DFT results

SCAN+rVV10 run on ordered PbSe0.6Te0.4 (Immm) finished: energy of formation = -0.47 eV per atom